Calculated properties

Within r²SCAN+SOC, the neutral Si_Al defect in tetragonal LaAl2Si2 (I4/mmm) (45-atom supercell, elemental reference states) is found to have a formation energy E_f of 1.16 eV. Within optPBE-vdW, the neutral v_N defect (site 5 of 8) in monoclinic In3Al5N8 (Cm) (48-atom supercell, elemental reference states) (remark: doubtful: it includes the strain energy of another functional's geometry) is found to have a formation energy E_f of 1.94 eV. Within PBEsol, a neutral Mg vacancy in Mg2LaSi2 (I4/mmm) (25-atom cell, from the pure elements) is found to have a formation energy E_f of 1.51 eV. The neutral Hg_Cd defect (site 2 of 4) in monoclinic MgCd4HgS6 (Cm) (36-atom supercell, elemental reference states) was studied in LDA (remark: doubtful: it includes the strain energy of another functional's geometry), where its formation energy E_f equals 0.81 eV. Within r²SCAN, the neutral v_Al defect (next to 4 Al and 4 Ti) in cubic TiRuAl2 (F-43m) (32-atom supercell, elemental reference states) (remark: doubtful) is found to have a formation energy E_f of 1.35 eV. Within r²SCAN+rVV10, a neutral Ca vacancy (site 1 of 3) in Ca5CoO6 (C2/m) (36-atom cell, from the pure elements) (remark: doubtful: it includes the strain energy of another functional's geometry) is found to have a formation energy E_f of 5.76 eV. A neutral Sc vacancy (next to 4 Pt and 4 Ru) in Sc3Ru2Pt (P-3m1) (36-atom cell, from the pure elements) was studied in r²SCAN+SOC, where its formation energy E_f equals 4.63 eV. Within rVV10, a neutral vanadium-on-Te antisite (site 2 of 4) in hexagonal TaV3Te8 (P-6m2) (36-atom supercell, elemental reference states) is found to have a formation energy E_f of 2.89 eV. The neutral v_Al defect in monoclinic AlAsSe3 (C2/m) (30-atom supercell, elemental reference states) was studied in vdW-DF-C09 (remark: doubtful: it includes the strain energy of another functional's geometry), where its formation energy E_f equals 3.24 eV. The neutral P_Ga defect (next to 3 As and 1 P) in monoclinic Ga2Al5PAs6 (Cm) (28-atom supercell, elemental reference states) was studied in r²SCAN, where its formation energy E_f equals 2.82 eV. Within PBEsol, the neutral v_Zn defect in triclinic Mo2ZnO4 (P-1) (42-atom supercell, elemental reference states) is found to have a formation energy E_f of 0.39 eV. The neutral Ga_Na defect (site 1 of 2) in tetragonal Na3GaI4 (I4/mmm) (32-atom supercell, elemental reference states) was studied in PBEsol, where its formation energy E_f equals 1.98 eV. The neutral v_O defect (next to 1 In) in tetragonal Ba2InO3Br (P4/nmm) (28-atom supercell, elemental reference states) was studied in r²SCAN+D3(BJ)-ATM, where its formation energy E_f equals 4.67 eV. Within MS-B86bl, a neutral Co vacancy in Nb3Co (Pm-3n) (32-atom cell, Nb-rich) (remark: doubtful: it includes the strain energy of another functional's geometry) is found to have a formation energy E_f of 3.37 eV. The neutral v_Zn defect (next to 14 Zn) in orthorhombic HfAgZn14 (Amm2) (32-atom supercell, elemental reference states) was studied in LDA (remark: doubtful: it includes the strain energy of another functional's geometry), where its formation energy E_f equals 0.38 eV. The neutral He_i defect in cubic Zr6AuGa (Pm-3) (32-atom supercell, elemental reference states) was studied in r²SCAN, where its formation energy E_f equals 2.39 eV.